Simulation summary

| crystal | symmetry | functional | transverse elastic wave velocity in the polycrystal [km s⁻¹] | Debye temperature from elastic constants [K] |
|---|---|---|---|---|
| Cd1 Pb2 S3 | Immm | DFT (PBEsol) | 1.935 | 224.5 |
| Co2Sn3Ge | Pn-3m | SevenNet-0 (machine-learned potential) | 1.572 | 198.7 |
| Fe1 Mn1 Si8 | Cmmm | PET-OMat-S (machine-learned potential) | 3.717 | 507.7 |
| Ba2 Si6 Sr1 | R-3 | PET-OMAD-S (machine-learned potential) | 2.822 | 323.1 |
| NiAl | Pmmn | r2SCAN meta-GGA | 3.521 | 514.0 |
| C1 Ge7 | Pm | HSE12s | 3.451 | 419.8 |
| BaIn2Te2Se2 | C2 | MACE-MPA-0 (machine-learned potential) | 1.550 | 154.6 |
| Bi3 Ca1 Sr1 | C2/c | MACE-MPA-0 (machine-learned potential) | 1.429 | 145.2 |